Crystal & System & Theory & Remark & Smallest-magnitude principal value of the ¹¹B hyperfine tensor [MHz] & Intermediate-magnitude principal value of the ¹¹B hyperfine tensor [MHz] & Largest-magnitude principal value of A(¹¹B) [MHz] & Core-polarization correction to the ¹¹B Fermi-contact hyperfine coupling [MHz] \\
\hline
c-BN & carbon incorporated on the nitrogen sublattice, charge 0, spin 1/2, about C3v symmetry, nucleus: B with 4 N at 1.56 to 1.57 Å, 2.91 Å from the atom with the most spin, mean of 3 alike & hybrid DFT (HSE06) & in a test radical the isotropic part was over 25% off the all-electron value & -2.04 & -3.36 & -3.97 & 0.34 \\